First-principles data

A sheet of CdBr2 (space group No. 166) (2 layers) was studied in r2SCAN+rVV10, where its cleavage energy equals 0.2 J/m². Within PET-OMat-S+D3(BJ) (machine-learned potential), a sheet of Au2BrI (space group No. 101) (2 layers) is found to have a cleavage energy of 0.3 J/m². A sheet of W2MoS6 (space group No. 8) (2 layers) was studied in rev-vdW-DF2, where its cleavage energy equals 0.4 J/m². Within MACE-MPA-0+D3(BJ) (machine-learned potential), a sheet of NaAlP2Se6 (space group No. 5) (1 layer) is found to have a cleavage energy of 0.3 J/m². Within r2SCAN+D3(BJ), a sheet of VPO5 (space group P4/nmm) (2 layers) is found to have a cleavage energy of 0.4 J/m². A sheet of MoSeTe (space group No. 58) (3 layers) was studied in PET-MAD-S 1.6+D3(BJ) (machine-learned potential), where its cleavage energy equals 0.5 J/m². Within SevenNet-0+D3(BJ) (machine-learned potential), a sheet of SiBiTe3 (space group No. 162) (2 layers) is found to have a cleavage energy of 0.3 J/m². Within rVV10, a sheet of MnS2O6F2 (space group No. 147) (1 layer) is found to have a cleavage energy of 0.2 J/m². A sheet of Ti2SiAsTe2 (space group P-4m2) (2 layers) was studied in LDA (remark: doubtful), where its cleavage energy equals 0.3 J/m². A sheet of SnGeSe4 (space group P21/m) (1 layer) was studied in r2SCAN+D3(BJ), where its cleavage energy equals 0.3 J/m². Within rVV10, a sheet of HfZrS2Se2 (space group No. 12) (5 layers) is found to have a cleavage energy of 0.4 J/m². Within rVV10, a sheet of TiS5 (space group Cmcm) (2 layers) is found to have a cleavage energy of 0.3 J/m². A sheet of InSb2Te4 (space group R-3m) (1 layer) was studied in r2SCAN+D3(BJ) (remark: doubtful: two programs disagree under rev-vdW-DF2), where its cleavage energy equals 0.4 J/m². A sheet of ZrSnS4 (space group C2/m) (2 layers) was studied in PET-OMAD-S+D3(BJ) (machine-learned potential), where its cleavage energy equals 0.6 J/m². A sheet of GaSBr (space group No. 31) (1 layer) was studied in MACE-MPA-0+D3(BJ) (machine-learned potential), where its cleavage energy equals 0.3 J/m². Within rVV10, a sheet of GaAlSeS (space group No. 156) (4 layers) is found to have a cleavage energy of 0.3 J/m².